Relaxed structures from a DFT study of these cases:
- an O vacancy with added S near the interface of monoclinic HfO2(001) on amorphous SiO2
- an O vacancy near the interface of monoclinic HfO2(001) on amorphous SiO2

They can include metastable forms and reference structures, such as a clean host or a free molecule. Learned potentials proposed many of the starting structures, and made any amorphous part.

A periodic cell (Hf50O177SSi39, charge +4), relaxed in r2SCAN:
267
Lattice="11.4649 0 0 0.1224 11.5557 0 0 0 26.6217" pbc="T T T"
O 10.517 1.827 0.104
O 0.537 4.065 0.057
O 2.953 8.619 0.112
O 7.991 8.828 0.087
O 3.48 11.315 0.08
O 6.224 4.125 0.286
O 1.234 6.721 0.252
O 2.845 2.292 0.501
O 9.685 5.318 0.504
O 0.66 9.308 0.524
O 7.508 0.27 0.599
Hf 5.745 11.396 0.589
O 5.544 6.987 0.77
Hf 10.062 9.013 0.947
Hf 3.63 6.771 0.96
Hf 0.83 2.24 1.187
Hf 7.824 4.506 1.218
Hf 4.775 3.173 1.305
Hf 9.182 0.781 1.373
Hf 2.475 10.104 1.53
Hf 0.181 5.577 1.557
Hf 6.898 8.013 1.646
O 1.25 0.313 1.773
O 8.385 2.708 1.828
O 3.697 4.891 1.774
O 5.914 9.747 1.88
O 10.71 7.364 2.021
O 5.548 1.482 2.345
O 10.208 10.709 2.422
O 0.987 3.786 2.534
O 7.829 6.192 2.46
O 3.369 8.373 2.597
O 10.888 1.766 2.741
O 8.687 8.695 2.726
O 6.382 4.059 2.82
O 1.742 6.282 2.839
O 3.915 10.986 2.782
O 3.608 2.856 3.213
O 10.368 5.114 3.222
O 8.195 0.565 3.267
O 1.32 9.745 3.289
O 5.976 7.614 3.502
Hf 0.299 0.013 3.619
Hf 7.229 2.318 3.632
Hf 2.72 4.629 3.651
Hf 9.579 6.987 3.679
Hf 4.924 9.376 3.712
Hf 4.064 1.075 3.978
Hf 10.949 3.37 4.112
Hf 6.407 5.72 4.125
Hf 1.86 7.945 4.105
Hf 8.774 10.333 4.066
O 2.023 0.819 4.405
O 4.406 5.443 4.475
O 6.757 10.061 4.465
O 8.945 3.01 4.56
O 11.314 7.564 4.596
O 5.951 1.343 5.041
O 1.386 3.659 5.091
O 8.301 5.956 5.117
O 10.645 10.566 5.071
O 3.744 8.273 5.182
O 11.239 1.501 5.349
O 6.687 3.824 5.381
O 2.154 6.112 5.435
O 9.043 8.424 5.397
O 4.461 10.743 5.351
O 3.691 2.087 5.897
O 10.588 4.476 5.925
O 8.389 11.405 5.918
O 1.474 8.991 5.954
O 6.057 6.647 6.061
Hf 1.7 1.768 6.226
Hf 6.395 11.023 6.228
Hf 8.583 4.111 6.294
Hf 4.037 6.436 6.322
Hf 10.964 8.672 6.308
Hf 10.019 0.461 6.686
Hf 5.415 2.795 6.658
Hf 0.856 5.108 6.709
Hf 7.798 7.395 6.743
Hf 3.214 9.694 6.721
O 2.206 11.455 7.022
O 4.441 4.585 7.1
O 6.846 9.194 7.108
O 9.222 2.371 7.283
O 11.461 6.922 7.293
O 6.375 1.127 7.686
O 1.726 3.432 7.693
O 10.997 10.33 7.659
O 8.682 5.731 7.757
O 4.119 8.018 7.825
O 4.913 10.598 7.913
O 0.212 1.33 7.975
O 7.134 3.687 7.971
O 2.54 6.029 8.078
O 9.477 8.232 8.101
O 8.928 0.144 8.524
O 4.385 2.482 8.517
O 11.197 4.758 8.604
O 2.13 9.336 8.611
O 6.761 7.119 8.697
Hf 8.037 1.942 8.879
Hf 3.441 4.28 8.872
Hf 5.812 8.906 8.887
Hf 1.222 11.154 8.86
Hf 10.389 6.58 9.031
Hf 4.903 0.651 9.212
Hf 0.24 2.947 9.279
Hf 7.226 5.282 9.33
Hf 9.523 9.902 9.312
Hf 2.632 7.575 9.449
O 2.893 0.36 9.557
O 7.534 9.665 9.713
O 5.215 4.933 9.8
O 0.593 7.276 10.107
O 9.718 2.177 10.238
O 2.088 3.299 10.215
O 11.322 10.356 10.23
O 6.759 0.92 10.311
O 9.062 5.5 10.346
O 0.663 1.201 10.548
O 7.456 3.428 10.522
O 4.541 7.789 10.494
O 5.289 10.277 10.546
O 2.941 5.644 10.632
O 4.553 1.724 11.008
O 9.719 8.132 11.022
O 9.092 10.991 11.145
Hf 2.604 1.514 11.213
O 11.29 3.955 11.173
O 2.037 9.112 11.309
Hf 9.276 3.862 11.541
Hf 7.195 10.732 11.496
Hf 10.559 0.445 11.566
Hf 4.835 5.802 11.578
O 6.81 6.196 11.566
Hf 6.318 2.321 11.873
Hf 0.125 8.306 11.919
Hf 1.563 4.659 11.973
Hf 5.012 8.993 12.163
O 7.058 8.831 12.313
O 2.439 11.422 12.261
O 5.175 3.979 12.515
Hf 8.397 7.161 12.495
S 2.697 9.922 12.53
O 1.625 6.839 12.565
O 2.617 2.944 12.743
O 11.215 10.412 12.741
O 7.353 0.74 12.922
O 7.945 3.063 13.026
O 9.304 5.181 13.067
O 4.185 7.43 13.141
O 5.455 10.788 13.094
O 9.896 1.418 13.233
O 3.302 5.173 13.317
O 10.532 7.183 13.313
O 4.95 1.871 13.536
Si 3.995 3.378 13.565
O 0.421 4.809 13.563
Si 2.805 6.691 13.679
Si 8.397 1.69 13.813
Si 10.595 5.646 13.996
Si 4.947 0.354 14.217
O 0.814 8.874 14.214
Si 11.523 10.342 14.325
O 8.041 7.168 14.425
O 3.44 0.101 14.657
O 1.041 11.42 14.998
O 3.807 3.456 15.124
O 2.356 7.075 15.173
O 10.196 10.155 15.184
O 8.037 1.726 15.384
O 5.896 0.339 15.491
O 10.473 5.385 15.567
Si 1.582 8.441 15.613
Si 2.484 11.186 15.748
O 2.664 9.581 15.957
Si 8.017 7.256 16.056
Si 6.724 1.427 16.378
O 6.535 7.683 16.465
O 5.832 2.771 16.615
Si 4.395 3.562 16.632
O 9.077 8.355 16.599
O 0.337 8.543 16.615
Si 10.338 9.312 16.594
O 4.492 5.148 16.899
O 8.441 5.925 16.898
O 2.553 0.422 17.091
Si 9.977 5.446 17.142
O 3.264 2.914 17.571
O 4.272 7.752 17.588
O 7.068 0.727 17.778
O 11.006 6.488 17.839
Si 5.804 8.305 17.771
O 6.146 9.882 17.776
O 10.372 10.38 17.757
O 2.222 6.109 17.934
Si 3.835 6.215 17.951
O 10.037 4.159 18.141
Si 2.678 1.561 18.241
Si 6.903 10.968 18.736
O 1.201 1.715 18.84
Si 0.857 6.328 18.795
O 6.337 7.732 19.186
O 3.761 1.118 19.314
O 8.332 10.524 19.349
Si 9.946 10.549 19.313
O 4.514 5.833 19.365
O 1.083 7.659 19.649
Si 10.603 4.206 19.714
O 0.536 5.035 19.704
O 10.508 0.357 19.794
O 5.907 11.2 19.975
Si 0.217 1.416 20.104
Si 5.827 6.479 20.074
O 7.059 5.456 20.209
O 10.571 9.326 20.163
O 10.889 2.781 20.375
O 1.681 10.057 20.514
Si 4.654 0.631 20.563
Si 0.592 8.843 20.607
O 9.54 4.927 20.681
O 5.488 1.861 21.18
O 1.132 0.929 21.356
Si 8.095 4.994 21.369
O 5.335 6.9 21.559
O 3.728 11.469 21.583
Si 2.135 11.143 21.654
O 7.572 3.532 21.905
O 5.087 4.267 21.997
O 0.536 8.346 22.144
Si 6.06 2.986 22.171
Si 4.955 5.753 22.631
O 8.152 6.115 22.565
O 1.719 10.5 23.099
O 3.477 5.872 23.205
Si 0.76 9.225 23.474
O 5.964 2.331 23.669
O 5.954 5.851 23.905
Si 7.386 6.564 23.93
O 10.802 9.714 24.043
O 7.18 8.141 24.212
O 10.191 0.647 24.314
O 11.174 2.983 24.419
O 1.77 4.504 24.409
O 3.513 1.393 24.549
O 8.313 10.414 24.503
Si 3.242 5.095 24.604
O 1.389 8.3 24.634
O 10.811 5.537 24.746
Si 4.827 2.357 24.794
Si 9.845 10.734 24.81
O 4.23 3.842 24.932
Si 0.347 4.323 25.053
Si 11.102 1.599 25.192
O 8.215 5.998 25.219
Si 7.322 9.374 25.25
O 1.146 1.106 25.7
Si 9.733 6.214 25.731
O 5.982 10.148 25.695
O 3.469 6.105 25.794
Si 2.787 1.084 25.956
O 10.19 7.716 26.024
Si 1.448 8.189 26.222
O 5.277 1.782 26.278
O 10.009 10.767 26.443

A periodic cell (Hf50O177SSi39, charge +2), relaxed in r2SCAN:
267
Lattice="11.4649 0 0 0.1224 11.5557 0 0 0 26.6217" pbc="T T T"
O 0.508 4.085 0.044
O 10.487 1.842 0.089
O 2.904 8.646 0.102
O 7.952 8.854 0.094
O 3.447 11.331 0.076
O 1.188 6.738 0.237
O 6.168 4.16 0.28
O 2.795 2.307 0.499
O 9.659 5.327 0.519
O 0.612 9.326 0.517
O 7.467 0.28 0.599
Hf 5.699 11.419 0.628
O 5.488 7.018 0.753
Hf 3.576 6.794 0.958
Hf 10.015 9.036 0.958
Hf 0.788 2.256 1.189
Hf 7.773 4.522 1.21
Hf 4.735 3.201 1.337
Hf 9.139 0.804 1.374
Hf 2.428 10.122 1.531
Hf 0.141 5.595 1.564
Hf 6.849 8.02 1.65
O 1.204 0.333 1.763
O 8.331 2.721 1.802
O 3.638 4.912 1.755
O 5.872 9.758 1.876
O 10.662 7.383 2.01
O 5.499 1.485 2.348
O 7.775 6.2 2.446
O 10.156 10.722 2.403
O 0.938 3.799 2.525
O 3.317 8.389 2.577
O 10.837 1.78 2.728
O 8.638 8.704 2.719
O 6.325 4.064 2.805
O 1.699 6.301 2.822
O 3.874 11.001 2.771
O 3.569 2.879 3.217
O 10.338 5.14 3.223
O 8.154 0.585 3.263
O 1.269 9.766 3.272
O 5.918 7.621 3.485
Hf 0.247 0.036 3.627
Hf 7.176 2.331 3.643
Hf 2.66 4.649 3.663
Hf 9.529 7.004 3.689
Hf 4.871 9.389 3.717
Hf 4.01 1.089 3.993
Hf 10.895 3.386 4.118
Hf 6.354 5.73 4.13
Hf 1.803 7.964 4.104
Hf 8.715 10.343 4.068
O 1.972 0.832 4.396
O 8.889 3.05 4.516
O 4.354 5.449 4.458
O 6.699 10.064 4.452
O 11.261 7.582 4.583
O 5.9 1.357 5.027
O 10.588 10.586 5.049
O 1.336 3.677 5.075
O 8.248 5.97 5.097
O 3.683 8.29 5.156
O 11.185 1.512 5.33
O 4.412 10.761 5.341
O 6.633 3.83 5.368
O 2.099 6.125 5.406
O 8.992 8.435 5.382
O 3.637 2.094 5.896
O 10.534 4.463 5.927
O 1.41 9.017 5.923
O 8.326 11.386 5.904
O 5.998 6.661 6.035
Hf 1.636 1.792 6.242
Hf 6.335 11.014 6.246
Hf 8.525 4.113 6.301
Hf 3.973 6.441 6.325
Hf 10.901 8.678 6.323
Hf 9.951 0.467 6.682
Hf 5.362 2.8 6.669
Hf 0.803 5.126 6.729
Hf 7.737 7.404 6.749
Hf 3.151 9.704 6.717
O 2.168 11.488 7.026
O 4.412 4.597 7.093
O 6.789 9.2 7.111
O 9.094 2.329 7.188
O 11.394 6.939 7.277
O 10.937 10.341 7.648
O 6.288 1.117 7.651
O 1.677 3.435 7.665
O 8.615 5.73 7.73
O 4.056 8.024 7.771
O 0.147 1.343 7.944
O 4.852 10.586 7.918
O 7.075 3.681 7.961
O 2.486 6.011 8.02
O 9.402 8.25 8.075
O 8.858 0.129 8.508
O 4.334 2.496 8.539
O 2.057 9.355 8.534
O 11.153 4.774 8.591
O 6.701 7.112 8.664
Hf 1.142 11.161 8.845
Hf 7.977 1.943 8.887
Hf 3.405 4.325 8.88
Hf 5.726 8.879 8.915
Hf 10.309 6.608 9.069
Hf 4.862 0.647 9.216
Hf 0.139 2.966 9.283
Hf 7.179 5.277 9.338
Hf 9.42 9.899 9.342
Hf 2.532 7.6 9.439
O 2.829 0.317 9.594
O 5.173 5.003 9.787
O 7.434 9.584 9.77
O 9.685 2.372 10.002
O 0.579 7.155 10.032
O 2.029 3.327 10.18
O 11.298 10.216 10.207
O 6.696 0.907 10.265
O 9.029 5.435 10.299
O 4.457 7.85 10.413
O 0.574 1.112 10.524
O 7.378 3.412 10.509
O 5.165 10.309 10.546
O 2.923 5.671 10.591
O 9.764 7.979 10.878
O 4.473 1.672 11.032
Hf 2.518 1.591 11.141
O 9 10.999 11.125
O 11.292 3.932 11.206
O 2.14 8.928 11.167
Hf 9.258 3.829 11.513
O 6.825 6.248 11.517
Hf 4.839 5.959 11.563
Hf 7.077 10.55 11.605
Hf 10.633 0.131 11.691
Hf 6.278 2.271 11.838
Hf 0.184 8.272 11.854
Hf 3.902 9.399 11.893
Hf 1.562 4.706 11.968
O 5.196 3.989 12.424
O 1.588 6.824 12.55
Hf 8.419 7.184 12.509
O 7.435 8.894 12.503
O 2.653 3.045 12.69
O 10.975 9.999 12.769
O 7.251 0.671 12.899
S 2.648 11.447 12.92
O 7.934 2.989 12.964
O 9.411 5.116 13.033
O 4.077 7.693 13.005
O 0.87 0.193 13.109
O 9.838 1.299 13.15
O 5.069 10.776 13.111
O 3.426 5.326 13.212
O 10.591 7.192 13.348
Si 4.056 3.406 13.499
O 4.934 1.879 13.583
O 0.505 4.814 13.614
Si 2.829 6.793 13.603
Si 8.365 1.602 13.735
Si 10.645 5.637 13.992
O 1.339 9.144 14.067
Si 0.377 10.525 14.246
Si 4.905 0.355 14.312
O 8.05 6.939 14.431
O 3.87 3.654 15.042
O 2.441 7.093 15.13
O 10.475 10.324 15.105
O 6.158 0.191 15.299
O 8.125 1.722 15.33
O 3.689 0.366 15.354
Si 1.812 8.538 15.546
O 1.245 11.279 15.489
O 10.471 5.339 15.566
Si 8.125 7.256 16.011
O 2.973 9.495 16.125
Si 2.691 11.106 16.179
Si 6.808 1.329 16.259
O 9.239 8.393 16.294
O 0.466 8.548 16.413
Si 10.494 9.363 16.411
O 5.819 2.608 16.475
Si 4.418 3.449 16.547
O 6.672 7.722 16.481
O 8.549 6.034 17.011
O 4.598 4.962 17.06
Si 10.06 5.472 17.148
O 3.239 2.691 17.334
O 4.398 7.613 17.596
O 2.683 0.091 17.677
O 7.13 0.678 17.69
O 10.408 10.273 17.71
O 11.155 6.483 17.791
Si 5.889 8.255 17.779
O 6.145 9.848 17.808
O 2.332 6.016 18.015
Si 3.943 6.102 18.015
O 10.072 4.212 18.196
Si 2.738 1.558 18.369
Si 6.921 10.976 18.691
Si 0.947 6.305 18.807
O 1.234 1.832 18.866
O 6.421 7.708 19.215
Si 9.976 10.527 19.238
O 8.352 10.539 19.325
O 4.597 5.799 19.46
O 3.817 1.561 19.553
O 1.138 7.658 19.643
O 10.547 0.354 19.678
Si 10.634 4.228 19.759
O 0.571 5.05 19.754
O 5.869 11.318 19.861
Si 0.218 1.431 20.071
Si 5.913 6.473 20.121
O 10.601 9.341 20.147
O 7.141 5.448 20.282
O 10.866 2.774 20.39
O 1.719 10.046 20.501
Si 4.704 0.734 20.614
Si 0.619 8.844 20.583
O 9.613 4.952 20.779
O 1.117 0.911 21.328
O 5.662 1.772 21.382
Si 8.167 5.018 21.46
O 3.744 11.485 21.542
O 5.412 6.895 21.607
Si 2.151 11.147 21.629
O 7.652 3.566 22.031
O 5.141 4.24 22.02
O 0.54 8.361 22.127
Si 6.148 2.999 22.288
Si 4.98 5.731 22.642
O 8.182 6.153 22.644
O 1.734 10.508 23.078
O 3.486 5.858 23.17
Si 0.75 9.25 23.453
O 6.017 2.424 23.812
O 5.95 5.824 23.938
Si 7.357 6.584 23.983
O 10.789 9.757 24.003
O 7.114 8.157 24.244
O 10.148 0.672 24.306
O 11.171 2.994 24.405
O 1.71 4.598 24.381
O 8.289 10.41 24.488
O 3.515 1.419 24.562
Si 3.199 5.141 24.594
O 1.349 8.322 24.626
O 10.732 5.534 24.744
Si 9.819 10.748 24.797
Si 4.804 2.407 24.853
O 4.153 3.872 24.952
Si 0.307 4.35 25.049
Si 11.077 1.612 25.183
O 8.157 6.026 25.291
Si 7.281 9.406 25.267
O 1.121 1.104 25.67
O 5.949 10.194 25.699
O 3.43 6.173 25.761
Si 9.695 6.233 25.757
Si 2.757 1.101 25.956
O 10.152 7.738 26.014
Si 1.401 8.21 26.216
O 5.229 1.817 26.33
O 9.978 10.779 26.424

A periodic cell (Hf50O177SSi39), relaxed in r2SCAN:
267
Lattice="11.4649 0 0 0.1224 11.5557 0 0 0 26.6217" pbc="T T T"
O 10.507 1.863 0.113
O 0.541 4.101 0.061
O 2.924 8.656 0.148
O 7.965 8.833 0.1
O 3.467 11.336 0.08
O 1.191 6.755 0.226
O 6.199 4.167 0.272
O 2.81 2.314 0.504
O 9.681 5.348 0.519
O 0.626 9.343 0.547
O 7.495 0.268 0.622
Hf 5.725 11.422 0.639
O 5.474 7.012 0.823
Hf 3.556 6.796 1.023
Hf 10.026 9.05 0.987
Hf 0.806 2.269 1.22
Hf 7.79 4.532 1.224
Hf 4.766 3.211 1.349
Hf 9.158 0.82 1.411
Hf 0.159 5.614 1.586
Hf 2.447 10.142 1.571
O 3.64 4.893 1.746
Hf 6.852 8.028 1.68
O 1.222 0.353 1.777
O 8.343 2.727 1.791
O 5.872 9.768 1.872
O 10.668 7.396 2.008
O 5.516 1.485 2.336
O 10.172 10.731 2.421
O 0.952 3.814 2.537
O 7.79 6.211 2.452
O 3.334 8.408 2.605
O 10.848 1.793 2.739
O 8.648 8.722 2.733
O 6.332 4.077 2.793
O 1.747 6.327 2.788
O 3.891 11.018 2.787
O 3.605 2.899 3.236
O 10.376 5.173 3.241
O 8.189 0.613 3.299
O 1.287 9.794 3.294
O 5.957 7.657 3.521
Hf 0.254 0.057 3.664
Hf 7.182 2.355 3.664
Hf 2.673 4.662 3.683
Hf 9.54 7.028 3.719
Hf 4.882 9.41 3.752
Hf 4.018 1.103 4.023
Hf 10.902 3.401 4.146
Hf 1.812 7.983 4.135
Hf 8.72 10.356 4.113
Hf 6.369 5.744 4.153
O 1.975 0.858 4.395
O 4.365 5.495 4.428
O 6.704 10.107 4.449
O 8.889 3.116 4.472
O 11.265 7.626 4.573
O 5.915 1.379 5.025
O 1.352 3.7 5.075
O 8.265 5.995 5.099
O 10.605 10.609 5.085
O 3.692 8.32 5.167
O 11.183 1.528 5.34
O 6.634 3.852 5.346
O 2.106 6.151 5.373
O 8.999 8.459 5.396
O 4.419 10.786 5.355
O 3.64 2.079 5.91
O 10.537 4.439 5.95
O 1.412 9.023 5.939
O 8.337 11.335 5.96
O 6.011 6.654 6.055
Hf 1.632 1.801 6.275
Hf 8.516 4.125 6.315
Hf 3.974 6.461 6.339
Hf 6.333 11.023 6.287
Hf 10.897 8.713 6.364
Hf 9.954 0.479 6.742
Hf 5.365 2.818 6.683
Hf 0.812 5.157 6.739
Hf 7.74 7.434 6.79
Hf 3.143 9.734 6.751
O 4.379 4.593 7.037
O 2.138 11.5 7.024
O 8.976 2.271 7.07
O 6.767 9.214 7.115
O 11.365 6.961 7.231
O 6.266 1.111 7.646
O 1.677 3.445 7.652
O 8.615 5.739 7.726
O 10.951 10.34 7.728
O 4.059 8.042 7.764
O 0.141 1.363 7.943
O 7.062 3.706 7.936
O 4.835 10.594 7.941
O 2.486 6.022 7.967
O 9.401 8.297 8.114
O 4.362 2.527 8.532
O 2.063 9.405 8.539
O 8.929 0.173 8.613
O 11.213 4.855 8.568
O 6.742 7.167 8.682
Hf 7.946 1.965 8.883
Hf 3.4 4.338 8.881
Hf 1.115 11.186 8.909
Hf 5.723 8.913 8.974
Hf 10.307 6.632 9.086
Hf 4.82 0.665 9.242
Hf 0.15 3.025 9.28
Hf 7.178 5.311 9.358
Hf 2.554 7.62 9.431
O 2.766 0.415 9.548
Hf 9.464 9.914 9.488
O 9.637 2.687 9.703
O 5.169 5.051 9.695
O 7.446 9.666 9.804
O 0.567 7.207 9.984
O 2.044 3.35 10.189
O 6.677 0.919 10.259
O 9.014 5.546 10.328
O 4.475 7.867 10.359
O 11.373 10.223 10.377
O 7.35 3.417 10.495
O 2.916 5.703 10.52
O 0.433 1.237 10.558
O 5.129 10.32 10.584
O 9.789 8.064 10.893
O 4.415 1.675 11.011
O 2.179 8.834 11.108
Hf 2.452 1.558 11.226
O 11.256 4.01 11.151
O 9.097 10.961 11.319
Hf 9.223 3.782 11.51
Hf 4.796 6.004 11.53
O 6.807 6.242 11.46
Hf 7.077 10.571 11.674
Hf 6.179 2.315 11.807
Hf 10.743 0.172 11.923
Hf 1.54 4.714 11.931
Hf 0.248 8.298 11.855
Hf 3.846 9.447 11.996
O 5.09 4.019 12.291
O 9.507 1.907 12.428
Hf 8.42 7.133 12.436
O 1.542 6.741 12.458
O 7.486 8.874 12.49
O 2.578 3.055 12.732
S 2.242 11.318 12.666
O 7.234 0.767 12.872
O 4.204 7.588 12.876
O 9.396 5.086 13.015
O 7.588 3.224 13.075
O 3.368 5.348 13.136
O 11.252 9.938 13.097
O 5.214 10.745 13.103
O 10.584 7.166 13.314
Si 3.977 3.568 13.44
O 4.813 1.909 13.536
Si 8.287 1.843 13.571
O 0.489 4.756 13.597
Si 2.792 6.939 13.554
O 2.179 8.641 13.79
O 10.859 0.699 13.874
Si 10.649 5.606 13.938
Si 4.861 0.381 14.207
O 7.962 6.836 14.365
Si 11.347 10.856 14.515
O 4.078 3.834 14.993
O 3.548 0.14 15.096
O 8.216 1.727 15.195
O 2.599 6.807 15.202
O 6.047 0.343 15.298
Si 1.995 8.322 15.404
O 10.182 10.272 15.45
O 10.458 5.304 15.519
O 1.167 11.019 15.48
Si 8.067 7.053 15.947
O 0.46 8.327 15.896
Si 2.66 10.946 16.081
Si 6.893 1.41 16.154
O 2.922 9.351 16.235
O 9.267 8.077 16.291
Si 10.532 9.015 16.404
O 6.006 2.75 16.461
Si 4.568 3.524 16.483
O 6.673 7.615 16.496
O 8.461 5.802 16.94
O 3.398 2.63 17.149
Si 10.023 5.376 17.079
O 4.632 4.98 17.159
O 2.703 0.069 17.522
O 7.236 0.692 17.563
O 4.421 7.639 17.649
O 6.245 9.825 17.743
O 11.106 6.41 17.75
Si 5.936 8.236 17.774
O 10.729 9.575 17.888
O 10.074 4.11 18.125
O 2.325 6.057 18.071
Si 3.939 6.134 18.054
Si 2.863 1.533 18.191
Si 7.062 10.98 18.552
O 1.392 1.906 18.733
Si 0.885 6.245 18.79
O 8.527 10.512 19.097
O 10.773 0.256 19.233
O 6.459 7.722 19.234
Si 10.145 10.381 19.154
O 3.957 1.471 19.362
O 4.578 5.857 19.518
Si 10.626 4.104 19.681
O 0.55 4.946 19.695
O 0.94 7.571 19.683
Si 0.333 1.353 19.833
O 6.079 11.337 19.791
Si 5.933 6.49 20.136
O 10.888 2.619 20.238
O 7.15 5.441 20.269
O 10.642 9.49 20.416
Si 4.812 0.693 20.482
O 1.84 9.874 20.463
O 9.608 4.799 20.73
Si 0.63 8.792 20.654
O 1.185 0.784 21.102
O 5.654 1.781 21.315
Si 8.178 4.973 21.431
O 3.834 11.423 21.378
Si 2.245 11.064 21.5
O 5.474 6.901 21.64
O 7.632 3.542 22.018
O 5.127 4.239 22.012
O 0.628 8.314 22.198
Si 6.122 2.983 22.261
O 8.236 6.122 22.606
Si 5.016 5.728 22.657
O 1.821 10.521 22.991
O 3.536 5.894 23.209
Si 0.835 9.29 23.464
O 5.989 2.385 23.771
O 6.022 5.783 23.925
Si 7.416 6.57 23.954
O 10.884 9.834 23.997
O 7.147 8.14 24.227
O 10.137 0.708 24.334
O 11.205 3.012 24.426
O 1.754 4.605 24.393
O 8.35 10.366 24.481
O 3.509 1.433 24.572
Si 3.236 5.164 24.629
O 1.431 8.402 24.661
O 10.788 5.558 24.755
Si 9.862 10.761 24.811
Si 4.809 2.405 24.854
O 4.193 3.885 24.946
Si 0.35 4.366 25.071
Si 11.09 1.631 25.209
O 8.22 6.026 25.256
Si 7.317 9.387 25.268
O 1.129 1.094 25.672
O 5.996 10.201 25.686
O 3.457 6.185 25.801
Si 9.74 6.257 25.763
Si 2.763 1.104 25.974
O 10.178 7.771 26.003
Si 1.425 8.24 26.249
O 5.256 1.822 26.321
O 10.007 10.786 26.433
